We ran r2SCAN meta-GGA on IrPdSr3O6 (C2/c) and found that its electron effective mass m_e* at 25° to [10−1] is 14 m0, its m_e* along b is 28 m0 and its electron effective mass m_e* at 6° to [101] is 31 m0.

When Ta3SeI4Br3 (P3m1) is calculated with r2SCAN+rVV10 shifted to the HSE06 gap, the computed offset of the absorption onset above the band gap is 0.01 eV, the E_onset (direct absorption, α = 10/μm) is 1.74 eV, the 589 nm absorption coefficient due to k-conserving transitions is 0.76 per μm and the maximum theoretical PV efficiency for a 0.5-micrometer-thick absorber (direct absorption only) is 30.7 %.

We ran r2SCAN meta-GGA on Rh2BaAsP (I4mm) and found that its computed energy gap is 0.00 eV.

We ran r2SCAN meta-GGA on RuMn4Cr (C2) and found that its E_form is 0.14 eV per atom.

When NdSbO4 (P21/c) is calculated with r2SCAN meta-GGA, the elastic stiffness constant C44 is 111 GPa, the elastic stiffness constant C55 is 57.5 GPa, the elastic stiffness constant C66 is 1.8 GPa, the elastic stiffness constant C15 is 5.6 GPa, the elastic stiffness constant C25 is 10.5 GPa and the elastic stiffness constant C35 is -5.3 GPa.

When Cs3KCd2Cl8 (P-3m1) is calculated with r2SCAN+rVV10 shifted to the HSE06 gap, the E_onset (direct absorption, α = 1/μm) is 5.55 eV, the computed offset of the absorption onset above the band gap is 0.02 eV, the E_onset (direct absorption, α = 10/μm) is 6.14 eV, the 589 nm absorption coefficient due to k-conserving transitions is 0.00 per μm and the maximum theoretical PV efficiency for a 0.5-micrometer-thick absorber (direct absorption only) is 0.0 %.

We ran r2SCAN meta-GGA on Cu2ScSi2 (I4/mmm) and found that its 3d orbital population per Sc atom (occupied states) is 2.0, its occupied Sc 3d band center relative to the Fermi level is -2.37 eV, its 3d orbital population per Cu atom (occupied states) is 9.7, its occupied Cu 3d band center relative to the Fermi level is -4.11 eV, its 3p orbital population per Si atom (occupied states) is 3.4 and its occupied Si 3p band center relative to the Fermi level is -3.98 eV.

When Al5CuLa (P4/mmm) is calculated with r2SCAN meta-GGA, the 5d orbital population per La atom (occupied states) is 3.0, the occupied La 5d band center relative to the Fermi level is -2.69 eV, the 4f orbital population per La atom (occupied states) is 0.2, the occupied La 4f band center relative to the Fermi level is -1.32 eV, the 3d orbital population per Cu atom (occupied states) is 9.7 and the occupied Cu 3d band center relative to the Fermi level is -4.36 eV.